DFT results

1. PbGa₂O₄ (space group No. 9), biaxially strained by +0.75% in the (001) plane: DFT (PBE) longest center-to-vertex distance in the Pb coordination polyhedron 2.438 Å, εzz (z normal to the (001) plane) -0.450 %
2. PbSn (space group No. 22), biaxially strained by +0.5% in the (100) plane: DFT (PBEsol) longest center-to-vertex distance in the Pb coordination polyhedron 3.230 Å, εzz (z normal to the (100) plane) -0.266 %
3. Pb₃Cd₃S₂Se₄ (space group No. 99), biaxially strained by +1.6% in the (110) plane: r2SCAN meta-GGA (remark: doubtful: the result may have an error that comes from the set-up or the analysis) longest center-to-vertex distance in the Pb coordination polyhedron 3.419 Å
4. BaPbTi₂O₆ (space group No. 38), at a pressure of 6 GPa: DFT (PBEsol) longest center-to-vertex distance in the Pb coordination polyhedron 2.862 Å, relative volume change -4.191 %
5. Li₂In₃Sn₂Pb (space group No. 47), biaxially strained by -0.75% in the (001) plane: DFT (PBE) longest center-to-vertex distance in the Pb coordination polyhedron 3.360 Å, εzz (z normal to the (001) plane) 0.898 %
6. Pb₂ZrTiO₆ (lead zirconate titanate 50/50) (space group No. 38): DFT (PBE) longest center-to-vertex distance in the Pb coordination polyhedron 3.029 Å
7. Sr₂PbO₄ (strontium orthoplumbate) (space group No. 55), under uniaxial strain of +0.75% in the [100] direction: DFT (PBEsol) longest center-to-vertex distance in the Pb coordination polyhedron 2.300 Å, mean transverse strain ε_trans -0.216 %
8. PbPd2O3 (space group Cmmm): r2SCAN meta-GGA longest center-to-vertex distance in the Pb coordination polyhedron 2.777 Å
9. ScPb₂TaO₆ (space group No. 25), biaxially strained by +1% in the (001) plane: DFT (PBEsol) longest center-to-vertex distance in the Pb coordination polyhedron 2.668 Å, εzz (z normal to the (001) plane) -0.823 %
10. PbSnSSe (space group No. 38), at a pressure of 6 GPa: r2SCAN meta-GGA longest center-to-vertex distance in the Pb coordination polyhedron 2.930 Å, relative volume change -11.82 %
11. Pb₂SeSO₆ (space group No. 6), biaxially strained by +1% in the (010) plane: DFT (PBEsol) longest center-to-vertex distance in the Pb coordination polyhedron 2.999 Å, εzz (z normal to the (010) plane) -0.642 %
12. orthorhombic caesium lead bromide, under uniaxial strain of +1% in the [100] direction: r2SCAN meta-GGA longest center-to-vertex distance in the Pb coordination polyhedron 3.237 Å, mean transverse strain ε_trans -0.323 %
13. Pb₂SnS₂Se (space group No. 44), under uniaxial strain of +2% in the [100] direction: DFT (PBEsol) longest center-to-vertex distance in the Pb coordination polyhedron 3.064 Å, mean transverse strain ε_trans -0.640 %
14. PdZnPb₈ (space group No. 21), biaxially strained by +2.4% in the (010) plane: DFT (PBEsol) longest center-to-vertex distance in the Pb coordination polyhedron 3.052 Å, εzz (z normal to the (010) plane) -2.993 %
15. Y₂CoZn₄Pb₄ (space group No. 25), biaxially strained by +1% in the (010) plane: DFT (PBE) longest center-to-vertex distance in the Pb coordination polyhedron 3.547 Å, εzz (z normal to the (010) plane) -0.867 %
16. Pb₃Sn₂TiO₉ (space group No. 6), biaxially strained by +0.8% in the (001) plane: DFT (PBEsol) longest center-to-vertex distance in the Pb coordination polyhedron 2.690 Å, εzz (z normal to the (001) plane) -0.671 %